Simulation summary

Calculations on LaSi₄C₄ [No. 187] with SCAN yield a N(E) within ~0.2 eV of E_F of 0.337 states/eV per atom.
With vdW-DF, we obtain for Pd5SnGa [P4/mmm] a N(E) within ~0.2 eV of E_F of 0.299 states/eV per atom.
Calculations on LaCoO3 [Imma] with optB86b-vdW yield a N(E) within ~0.2 eV of E_F of 0.386 states/eV per atom and a largest single-site spin moment (m_max) of 0.000 μB.
Calculations on Ca₂Ir₂In [No. 71] with r2SCAN meta-GGA yield a N(E) within ~0.2 eV of E_F of 0.428 states/eV per atom.
With HSE06 hybrid DFT, we obtain for L12 UAl₃ (remark: not the ground state) a N(E) within ~0.2 eV of E_F of 0.382 states/eV per atom, a degree of spin polarisation around E_F of 2.59 % and a largest single-site spin moment (m_max) of 2.377 μB.
Calculations on AgCu2PbSe4 [I-42m] with GGA-PBEsol yield a N(E) within ~0.2 eV of E_F of 0.504 states/eV per atom.
Calculations on MgLa4Ag2Zn [R-3m] (-0.5% uniaxial strain along [0001]) with LDA+SOC yield a N(E) within ~0.2 eV of E_F of 1.171 states/eV per atom.
With DFT-LDA, we obtain for WSn2S6 [C2/m] a N(E) within ~0.2 eV of E_F of 0.525 states/eV per atom.